| Compound | Space group | System | Functional | Remark | Result |
|---|---|---|---|---|---|
| Cu<sub>2</sub>NiPd<sub>3</sub> | No. 123 | - | vdW-DF2 | - | mean density of states in a window of roughly ±0.4 eV centred on E<sub>F</sub> 0.933 states/eV per atom; spin polarization P close to the Fermi level -32.38 %; largest on-site spin moment 0.790 μ_B |
| ScZnVO4 | Imma | F substituting for O (next to 2 Sc, 1 V and 1 Zn), 1 in 16 | BEEF-vdW | doubtful: the cells may differ in a second way, such as a distortion that only some of them made, so their differences needn't come from the stated change | mean density of states in a window of roughly ±0.4 eV centred on E<sub>F</sub> 0.261 states/eV per atom |
| O<sub>3</sub>Sr<sub>2</sub>Y | No. 12 | - | DFT-r2SCAN | - | mean density of states in a window of roughly ±0.4 eV centred on E<sub>F</sub> 0.227 states/eV per atom |
| CoNi<sub>2</sub>Pt<sub>3</sub> | No. 12 | neutral Pt-on-Ni antisite (Pt<sub>Ni</sub>) (site 3 of 3), 36-atom cell | DFT-r2SCAN | doubtful: the cells may be in different spin or electronic states, so their differences needn't come from the stated change | mean density of states in a window of roughly ±0.4 eV centred on E<sub>F</sub> 0.917 states/eV per atom; spin polarization P close to the Fermi level -55.75 % |
| LaPd4Ga | Cmmm | Sn substituting for Ga, 25% Sn | DFT-PBEsol | - | mean density of states in a window of roughly ±0.4 eV centred on E<sub>F</sub> 0.384 states/eV per atom |
| GaIn<sub>9</sub>PbSn | No. 25 | - | mBEEF | doubtful: the k-mesh, or the interpolation on it, may be too coarse | mean density of states in a window of roughly ±0.4 eV centred on E<sub>F</sub> 0.389 states/eV per atom |
| Ni<sub>3</sub>Sn | No. 194 | substitutional Bi impurity at the Sn site (Bi<sub>Sn</sub>), 1 in 6 | DFT-r2SCAN | doubtful: the average over energy may be far from the value at the Fermi level itself, and can even change the other way | mean density of states in a window of roughly ±0.4 eV centred on E<sub>F</sub> 0.800 states/eV per atom |
| NbS | P3m1 | Hf substituting for Nb, 1 in 18 | DFT-PBEsol | - | mean density of states in a window of roughly ±0.4 eV centred on E<sub>F</sub> 0.572 states/eV per atom |
| Mg<sub>15</sub>Sc | No. 187 | substitutional Li impurity at the Mg site (Li<sub>Mg</sub>) (site 3 of 5), 1 in 45 | DFT (LDA) | - | mean density of states in a window of roughly ±0.4 eV centred on E<sub>F</sub> 0.504 states/eV per atom |
| Hf<sub>4</sub>Se<sub>5</sub>Te<sub>5</sub>Zr | No. 156 | - | r2SCAN+D3(BJ) | - | mean density of states in a window of roughly ±0.4 eV centred on E<sub>F</sub> 0.202 states/eV per atom |
| ScHfIrPd | F-43m | neutral Hf-on-Ir antisite, 32-atom cell | DFT-r2SCAN | - | mean density of states in a window of roughly ±0.4 eV centred on E<sub>F</sub> 0.735 states/eV per atom |
| Ga<sub>2</sub>IrZr | No. 63 | substitutional Mo impurity at the Zr site (Mo<sub>Zr</sub>), 1 in 8 | DFT-PBEsol | - | mean density of states in a window of roughly ±0.4 eV centred on E<sub>F</sub> 0.397 states/eV per atom |